Computed values

Calculations on a C atom (bonded to 2 H, C and O) of intact adsorbed EtOH on adsorbate-free β-Si$_{3}$N$_{4}$(10$\bar{1}$0) (coverage 0.76 per nm²) with r2SCAN+rVV10 (remark: a bond of the surface opens) yield a carbon–hydrogen bond length of 1.09 angstrom, a bonded C–C distance of 1.50 angstrom, a carbon–oxygen bond length of 1.51 angstrom and a height h above the top non-H atom of the adsorbate-free slab of 3.0 angstrom.
With r2SCAN+rVV10, we obtain for a C atom (bonded to H and 2 C) of intact adsorbed Pt(MeCp)Me3 on p(2×2) asymmetric-dimer reconstruction of clean Si(100) (coverage 0.85 per nm²) (remark: partly dissociated, with a bond stretched by over 18%; at best metastable, as a reacted form is lower) a carbon–hydrogen bond length of 1.08 angstrom, a shortest C–C bond length of 1.35 angstrom, a longest C–C bond length of 1.48 angstrom and a height h above the top non-H atom of the adsorbate-free slab of 2.3 angstrom.
Calculations on a C atom (bonded to 3 H and N; one of 2 alike) of intact adsorbed AlH3(NEtMe2) on bare (111)-oriented copper surface (coverage 1.14 per nm²) with r2SCAN+rVV10 (remark: at best metastable, as a reacted form is lower) yield a carbon–hydrogen bond length of 1.09 angstrom, a carbon–nitrogen bond length of 1.48 angstrom and a height h above the top non-H atom of the adsorbate-free slab of 4.4 angstrom.
With r2SCAN+rVV10, we obtain for a C atom (bonded to 3 H and Pt; one of 3 alike) of intact adsorbed Pt(MeCp)Me3 on amorphous InGaZnO$_{4}$ bearing 6.9 OH groups per square nanometer (coverage 0.86 per nm²) (remark: one small patch, and a learned potential made the glass; the surface is metastable, as it has a lower form; partly dissociated, with a bond stretched by over 18%; a bond of the surface opens) a carbon–hydrogen bond length of 1.09 angstrom, a carbon–platinum bond length of 2.02 angstrom and a height h above the top non-H atom of the adsorbate-free slab of 2.8 angstrom.
With r2SCAN+rVV10, we obtain for a C atom (bonded to 3 H and N; one of 4 alike) of intact adsorbed SiMe2(NMe2)2 on bare (111)-oriented aluminum surface (coverage 0.91 per nm²) a carbon–hydrogen bond length of 1.09 angstrom, a carbon–nitrogen bond length of 1.49 angstrom and a height h above the top non-H atom of the adsorbate-free slab of 3.3 angstrom.
With r2SCAN+rVV10, we obtain for a C atom (bonded to H and 2 C, and to Ti of the surface) of intact adsorbed pyrrole on pristine anatase TiO$_{2}$(101) (coverage 0.86 per nm²) a carbon–hydrogen bond length of 1.08 angstrom, a shortest C–C bond length of 1.39 angstrom, a longest C–C bond length of 1.42 angstrom, a d(C–Ti_surf) of 2.74 angstrom and a height h above the top non-H atom of the adsorbate-free slab of 2.0 angstrom.
Calculations on a C atom (in C2H3O; bonded to 3 H and C) of reacted acetic acid (split into C2H3O (on O and Pt) and OH (on Pt)) on Pt(111), with a quarter layer of O in fcc hollows (2×2) (coverage 0.94 per nm²) with r2SCAN+rVV10 (remark: other products may be lower) yield a carbon–hydrogen bond length of 1.09 angstrom, a bonded C–C distance of 1.50 angstrom and a height h above the top non-H atom of the adsorbate-free slab of 3.0 angstrom.
Calculations on a C atom (in C4H11NSi; bonded to 2 H, N and C; one of 2 alike) of reacted SiH3(NEt2) (split into C4H11NSi (on O and Ru) and 2 × H (on Ru)) on Ru(0001), with a quarter layer of O in hcp hollows (2×2) (coverage 0.99 per nm²) with r2SCAN+rVV10 (remark: other products may be lower) yield a carbon–hydrogen bond length of 1.10 angstrom, a carbon–nitrogen bond length of 1.49 angstrom, a bonded C–C distance of 1.52 angstrom and a height h above the top non-H atom of the adsorbate-free slab of 1.8 angstrom.
Calculations on a surface C atom (bonded to H and 3 C; 0.1 Å above the adsorbate-free surface's top heavy atom) beside reacted acetylacetone (enol) (split into C5H7O2 (on C) and H (on C)) on clean diamond(100) in the symmetric-dimer (2×1) structure (coverage 0.99 per nm²) with r2SCAN+rVV10 (remark: other products may be lower) yield a carbon–hydrogen bond length of 1.08 angstrom, a shortest C–C bond length of 1.52 angstrom and a longest C–C bond length of 1.62 angstrom.
With r2SCAN+rVV10, we obtain for a C atom (in C6H16HfN2; bonded to 3 H and C; C-C 1.53 Å) of the adsorbed product of the step O-H* + O-Hf(NEtMe)3* → (O)2Hf(NEtMe)2* + HNEtMe (earlier: Hf(NEtMe)4 binds at O-H and loses NEtMe as HNEtMe) on hydroxylated m-ZrO$_{2}$(001) slab with 7.5 bridge-bonded OH per nm² of surface (coverage 0.93 per nm²) (remark: the product may have lower forms) a carbon–hydrogen bond length of 1.09 angstrom and a height h above the top non-H atom of the adsorbate-free slab of 2.7 angstrom.
With r2SCAN+rVV10, we obtain for a C atom (in CH3Al; bonded to 3 H and Al) of reacted AlHMe2 (split into CH3Al (on Co), H (on Co) and CH3 (on Co)) on bare (0001)-oriented cobalt surface (coverage 1.19 per nm²) (remark: other products may be lower) a carbon–hydrogen bond length of 1.09 angstrom, a carbon–aluminum bond length of 1.94 angstrom and a height h above the top non-H atom of the adsorbate-free slab of 3.9 angstrom.
Calculations on a C atom (bonded to 2 H and C, and to Ge of the surface) of intact adsorbed C2H4 on pristine Si$_{0.5}$Ge$_{0.5}$(100) with buckled dimers in a p(2×2) arrangement (coverage 0.82 per nm²) with r2SCAN+rVV10 (remark: one random arrangement of the alloy) yield a carbon–hydrogen bond length of 1.09 angstrom, a bonded C–C distance of 1.55 angstrom, a d(C–Ge_surf) of 2.02 angstrom and a height h above the top non-H atom of the adsorbate-free slab of 1.5 angstrom.
With r2SCAN+rVV10, we obtain for a C atom (in C2H5; bonded to 3 H and C) of reacted ZnEt2 (split into C2H5Zn (on Cu and O) and C2H5O (with O from the slab, with no bond to the surface)) on clean (111)-oriented Cu$_{2}$O surface (coverage 0.81 per nm²) (remark: another termination may be more stable; the surface is metastable, as it has a lower form; includes a rearrangement of the slab; other products may be lower) a carbon–hydrogen bond length of 1.09 angstrom, a bonded C–C distance of 1.51 angstrom and a height h above the top non-H atom of the adsorbate-free slab of 3.5 angstrom.
With r2SCAN+rVV10, we obtain for a C atom (in a molecule with no bond to the surface; bonded to H, N and 2 C; one of 2 alike) of intact adsorbed SiH3(NiPr2) on bare (111)-oriented rhodium surface (coverage 1.01 per nm²) (remark: at best metastable, as a reacted form is lower) a carbon–hydrogen bond length of 1.11 angstrom, a carbon–nitrogen bond length of 1.47 angstrom, a bonded C–C distance of 1.52 angstrom and a height h above the top non-H atom of the adsorbate-free slab of 3.3 angstrom.
Calculations on a C atom (in C14H20HfO; bonded to H, 2 C and Hf; one of 3 alike) of reacted Hf(MeCp)2Me(OMe) (rearranged) on bare (110)-oriented molybdenum surface (coverage 0.65 per nm²) with r2SCAN+rVV10 (remark: other products may be lower) yield a carbon–hydrogen bond length of 1.08 angstrom, a shortest C–C bond length of 1.41 angstrom, a longest C–C bond length of 1.43 angstrom, a carbon–hafnium bond length of 2.54 angstrom and a height h above the top non-H atom of the adsorbate-free slab of 3.5 angstrom.
Calculations on a C atom (bonded to H and 2 C; one of 3 alike) of intact adsorbed In(acac)3 on hydroxylated α-Al2O3(0001), with 15.3 bridging OH per nm² (coverage 0.73 per nm²) with r2SCAN+rVV10 yield a carbon–hydrogen bond length of 1.08 angstrom, a shortest C–C bond length of 1.39 angstrom, a longest C–C bond length of 1.41 angstrom and a height h above the top non-H atom of the adsorbate-free slab of 3.4 angstrom.